DFT results

| formula | space group | case | theory | remark | maximum zone-center phonon frequency (no LO-TO splitting) [cm⁻¹] |
|---|---|---|---|---|---|
| W₂TiSi₂C₅ | R3m | +1% strain applied along the [0001] axis | r2SCAN | without LO-TO splitting | 761 |
| Ti₂V₃Cu | R3̄m | - | PBEsol | without LO-TO splitting | 359 |